1. a-InGaZnO (In:Ga:Zn = 3:2:1), Ga atom (bonded to 5 O; 3.95 Å from the defect) at an O vacancy holding one H (charge -1; as H on metal; the missing O was bonded to 2 In and 1 Zn; nearest metals In at 2.0 Å, Zn at 2.3 Å, In at 2.5 Å, Ga at 2.8 Å and Ga at 3.4 Å): r2SCAN (remark: not checked against measurements; a learned potential made the glass; it may ionize in a larger cell; metals trap two of the electrons, and in HSE06 such forms are almost never as stable as charge +1; without the cell's charged background, about 0.2 eV higher per unit of positive charge; with the core hole its sign may differ) initial-state contribution to the Ga 1s binding energy shift from the average over Ga atoms in the defect-free film 0.49 eV, initial-state contribution to the Ga 1s binding energy shift, referenced to the same atom with no defect present 0.18 eV
2. α-cristobalite SiO2(101) with 4.9 NH2 per nm², surface O atom (bonded to 2 Si; 1.4 Å below the surface's top heavy atom; one of 4 alike): r2SCAN+rVV10 (remark: one of several forms of this termination; the surface is metastable, as it has a lower form) O–Si bond length 1.62 Å
3. gas-phase ion-pair formation e⁻ + Ru(CO)4(thf) → Ru(CO)4⁻ + THF⁺ + e⁻, thf: tetrahydrofuran: r2SCAN-D4//ωB97X-D3(BJ) (remark: not checked against measurements) thermodynamic energy threshold E_thr at 0 K 7.50 eV
4. CH2C* ⟶ CH2* + C* dissociation on the Si-terminated (111) facet of TiSi2 (C54 phase): harmonic transition-state theory on rev-vdW-DF2 (remark: this method missed its lab check on barriers) log₁₀ of the forward rate constant k_f (s⁻¹) at 200 °C 0.1, log₁₀ of the forward rate constant k_f (s⁻¹) at 300 °C 2.3, log₁₀ of the forward rate constant k_f (s⁻¹) at 400 °C 4.0
5. reaction MoF5* + Si* → MoF4* + SiF* on Si-terminated hexagonal MoSi2(10-11): rev-vdW-DF2 (remark: the surface itself rearranges; further bonds break past the saddle) d(Mo–F) at the transition state for the bond being cleaved 2.31 Å, d(F–Si) at the transition state for the incipient bond 1.77 Å, modulus of the imaginary harmonic frequency of the transition structure on a rigid slab 27 cm⁻¹, net QTAIM charge on the adsorbate in the transition state -1.53 e, zero-point energy correction to the forward activation energy -0.02 eV
6. low-density a-InGaZnO4 (ρ = 4.75 g/cm³), Ga atom (bonded to 4 O; 3.16 Å from the defect) at an O vacancy holding one H (charge -1; as H on metal; the missing O was bonded to 3 In; nearest metals In at 1.6 Å, In at 1.9 Å, In at 2.1 Å, Zn at 3.0 Å and Zn at 3.3 Å): HSE06 on r2SCAN geometries (remark: such values missed their lab check; a learned potential made the glass; it may ionize in a larger cell; metals trap two of the electrons, and in HSE06 such forms are almost never as stable as charge +1) ⁷¹Ga QCC (C_Q) -18.3 MHz
7. the reaction MoOCl4* + SiI3* → MoOCl3* + SiClI3* on Si-terminated Mo3Si(110): r2SCAN+rVV10//rev-vdW-DF2 (remark: this method puts whole depositions too far uphill) energy of reaction with all species adsorbed separately -0.24 eV
8. In_2 cluster on Ru(0001) with a 1/4 ML (2×2) O overlayer in hcp hollow sites, lowest-lying isomer found, unreacted with the support: RPBE (remark: the same calculation in r2SCAN+rVV10 missed its lab check) energy per atom to break the cluster up completely into isolated adatoms on the surface -0.01 eV, adatom detachment energy (one atom, final state an isolated adatom) -0.01 eV, energy released per atom on forming the adsorbed cluster from free gas-phase atoms (positive if exothermic) 2.37 eV
9. monoclinic hafnium oxide, oxygen-site carbon adjacent to hafnium-site strontium (CO–SrHf), q = +2, 3-coordinate O site, point group C1: r2SCAN mean C–O distance (defect C to 2 O neighbours) 1.324 Å, net μ_spin 0 μ_B
10. the aqueous cleavage of the Si-O bond of SiF3-OSi(OH)3 (a cluster model of SiO2) by F⁻ with NH4⁺, 3 further explicit waters, etchant at 1 mol/L, its parts already together, associative path: ωB97M-V/C-PCM//B3LYP-D4 (remark: this method missed its lab check) Gibbs free energy of activation ΔG‡ at 25 °C for the greatest climb from the reactants or any previously reached minimum 44.0 kJ/mol, log10 of the pseudo-first-order Eyring rate constant per bond in s⁻¹ at 25 °C and 1 mol/L preassociated etchant 5.1
11. Ce-doped t-ZrO2 (P42/nmc, 12.5% cation substitution, dopants clustered on adjacent sites), Zr28Ce4O64 supercell, zero stress: PBEsol (remark: the same calculation in r2SCAN+rVV10 missed its lab check) mean strain-clamped static permittivity, electronic plus ionic 51.7, lowest eigenvalue of the clamped static dielectric tensor 21.7, median principal value of the static relative permittivity tensor, constant strain 66.4, highest principal static relative permittivity at constant strain 67.1
12. solid C13H36Si4 (SMILES C[Si](C)(C)C([Si](C)(C)C)([Si](C)(C)C)[Si](C)(C)C), molecular solid, SG P213, 4 f.u./primitive cell: rev-vdW-DF2 (remark: this method missed its lab check on differences between like compounds; this functional's sublimation energies depend on the pseudopotentials) E_sub (no ZPE or thermal corrections) 108.9 kJ/mol, heat of sublimation at 298 K 104.2 kJ/mol, E_coh (relative to isolated molecules at the in-crystal geometry) 109.8 kJ/mol, single-molecule energy change on optimisation in vacuo from the solid-state geometry -0.9 kJ/mol
13. silicon, niobium at a substitutional site (NbSi), charge state -1, 2 unpaired electrons, free-carrier scattering neglected, defect concentration 1 × 10²⁰ cm⁻³: r2SCAN + T-matrix and Boltzmann transport (remark: this method missed its lab check on dopants that give free carriers; leaves out scattering by the defect's spin or reorientation) mean phonon relaxation rate due to defect scattering at 1 THz 0.39 ns⁻¹, mean phonon relaxation rate due to defect scattering at 1.5 THz 2.9 ns⁻¹, mean phonon relaxation rate due to defect scattering at 2 THz 26 ns⁻¹, mean phonon relaxation rate due to defect scattering at 3 THz 100 ns⁻¹, mean phonon relaxation rate due to defect scattering at 4 THz 190 ns⁻¹, mean phonon relaxation rate due to defect scattering at 6 THz 130 ns⁻¹
14. hydrogen interstitial close to the amorphous ZrO2/amorphous Al2O3 interface, distance to interface 1 = 2.2 Å, in a-Al2O3, CN(O) = 1 at q = +1, CN(Al) = 1 at q = -1: TASK (remark: one site in one model; shallow levels aren't counted) equilibrium charge state for E_F = E_VBM of a-ZrO2 1 e, stable charge q with the Fermi energy at the amorphous ZrO2 conduction-band edge -1 e
15. acid dissociation [Ga(NO3)(H2O)5]²⁺ ⇌ [Ga(NO3)(OH)(H2O)4]⁺ + H⁺ in water, ligand, in any protonation state: nitrate: ωB97M-V/SMD//B3LYP-D4 with 12 explicit outer waters plus a DLPNO-CCSD(T) correction found without them (remark: the same calculation in ωB97M-V/SMD missed its lab check; the method's mean absolute error on like measurements is 1.9 log units) pK_a at 25 °C 3.1
16. gas-phase dissociative ionization e⁻ + Si(vinyl)F2 → SiF2 + C2H3⁺ + 2 e⁻: B2GP-PLYP-D3(BJ)//ωB97X-D3(BJ) (remark: not checked against measurements) thermodynamic energy threshold E_thr at 0 K 10.72 eV
17. two-atom system of uncharged Mg and Re in free space, lowest-lying state found, unrestricted orbitals: scalar-relativistic PBE0 (remark: unlike r2SCAN's) difference between the numbers of majority- and minority-spin electrons at 2 Å 5
18. clean NiAl(110) surface, surface Al atom (bonded to 6 Ni and 4 Al, and to Ga of the adsorbate; level with the adsorbate-free surface's top heavy atom) beside reacted GaEt3 (split into C4H10Ga (on Al and Ni) and C2H5 (on Al and Ni)), θ = 1.08 nm⁻²: r2SCAN on r2SCAN+rVV10 geometries (remark: other products may be lower) initial-state Bader charge of Al (no core hole) 1.61 e, Bader charge of Al with the core hole (hole charge included) -0.04 e
19. amorphous InGaO_x (In/Ga = 2/1), O atom (bonded to 2 In and 1 Ga; 2.67 Å from the defect) at interstitial H (charge +1; as a hydroxyl; nearest metals Ga at 2.4 Å, In at 2.4 Å, Ga at 2.6 Å, Ga at 2.6 Å and In at 2.8 Å): r2SCAN (remark: such values missed their lab check; a learned potential made the glass; includes a lasting rearrangement of the glass) NQCC C_Q for ¹⁷O 4.11 MHz, quadrupolar asymmetry parameter η_Q 0.16
20. Tl-substituted SiGe (F-43m, 3.12% Tl occupancy on the Si site, 7.3×10²⁰ cm⁻³), ordered-alloy model without spin-orbit coupling, periodic arrangement of neutral dopant atoms, undoped bulk r2SCAN cell dimensions: TASK on r2SCAN geometries (remark: not checked against measurements) dopant scattering strength for holes 0.34 eV from the band edge at scattering vector 0.57 Å⁻¹, as rms matrix element times cell volume 150 eV Å³
21. 2×1-reconstructed Si0.5Ge0.5(100) surface, one Cl per dimer atom, etch step (*Ge)(*Si)SiCl2 + HCl(g) → (*Si)SiCl3 + *GeH (HCl breaking the Si-Ge back bond; once the site has reacted with 1 Cl2), in-plane supercell area: 1.22 nm2: HSE06-D3(BJ)//r2SCAN+rVV10 (remark: r2SCAN+rVV10 missed its lab check on barriers; a lower path may exist; includes the strain of a crowded layer; one random arrangement of the alloy) ΔE‡ relative to the adsorbed state 1.84 eV, transition-state energy vs. reactants at infinite separation 1.65 eV, overall barrier (largest rise from any state to a later one) 1.84 eV
22. Cl on Bi's site in free-standing monolayer BiOCl: HSE06 (remark: such values missed their lab check) ε(+2/0) − E_v 0.75 eV, E_c − ε(+2/0) 3.02 eV, ε(+2/0) − E_vac -7.43 eV
23. cubic aluminum arsenide (F-43m), 90° Shockley partial dislocation, Burgers vector 1/6⟨112⟩, line along ⟨110⟩, glide plane (111), core structure: glide set, with the single-period reconstruction, dipole array with cores 20 Å apart: r2SCAN (remark: not checked against measurements; the cell has little or no gap, so it may not be converged) shortest Al-As bond length at the As core 2.40 Å, d_max(Al–As) at the As core 2.54 Å, d(As-As) at the As core 2.75 Å
24. the gas-phase dissociative ionization e⁻ + InMe(OEt) → In(OEt) + CH3⁺ + 2 e⁻: r2SCAN-D4//ωB97X-D3(BJ) (remark: not checked against measurements) thermodynamic energy threshold E_thr at 0 K 10.79 eV
25. cubic diamond (carbon), hydrogen interstitial defect adjacent to a hydrogen interstitial defect (H_i–H_i), charge 0, C3v symmetry, local vibrational mode: the 2nd highest of 3, shared by the defect's H and H: r2SCAN harmonic isotopic wavenumber shift for H → D substitution at both H sites of the defect -988.5 cm⁻¹, harmonic H/D frequency ratio with both H atoms of the defect replaced by D 1.369, ¹²C→¹³C isotope shift of the harmonic frequency for one C atom 1.01 Å from the defect's H -7.3 cm⁻¹
26. gaseous NbCl5(NH3)⁻, doublet, anion of: amminepentachloroniobium: ωB97X-D3(BJ) maximum bond angle θ(Cl-Nb-N) 174 degrees
27. the gas-phase dissociative ionization e⁻ + MoCl(OH) → MoCl⁺ + OH + 2 e⁻: B2GP-PLYP-D3(BJ)//ωB97X-D3(BJ) (remark: not checked against measurements) thermodynamic energy threshold E_thr at 0 K 12.12 eV
28. 1T-PtSe2-monolayer-supported W4 cluster, lowest-lying isomer found, unreacted with the support: PBEsol (remark: the same calculation in r2SCAN+rVV10 missed its lab check; includes a reaction with the surface; rests on an intact structure that is metastable against reacting with the surface) energy per atom to break the cluster up completely into isolated adatoms on the surface -1.53 eV
29. reactant complex of the gas-phase ligand exchange Pt(MeCp)(CH3)3 + Al(CH3)3 → Pt(CH3)4 + Al(MeCp)(CH3)2, spin multiplicity 1: ωB97X-D3(BJ) entropy relative to the separated reactants at 298 K and 1 bar -210.9 J/(mol K), total Hirshfeld charge of the reactant 1 fragment 0.22 e
30. trigonal tantalum hemicarbide (P-3m1), one H atom captured by the C monovacancy, H at a site neighboring 6 Ta: r2SCAN (remark: rough, from a coarse k-mesh) V_rel -1.9 Å3
31. a-InGaZnO (In:Ga:Zn = 4:2:3), O atom (bonded to 2 In and 2 Ga; to 2 In and 1 Ga without the defect; 3.70 Å from the defect) at an O vacancy (charge +2; the missing O was bonded to 1 In, 1 Ga and 1 Zn; nearest metals Zn at 2.0 Å, Ga at 2.5 Å, In at 2.5 Å, Zn at 3.2 Å and Ga at 3.6 Å): LAK on r2SCAN geometries (remark: such values missed their lab check; a learned potential made the glass) NQCC C_Q for ¹⁷O 2.33 MHz
32. gaseous LaH(OMe)2, name: hydridodimethoxolanthanum: ωB97X-D3(BJ) La–H distance (center to ligand) 2.184 Å, La–O distance (center to ligand) 2.165 Å, H–La–O angle 112 degrees, θ(O–La–O) 116 degrees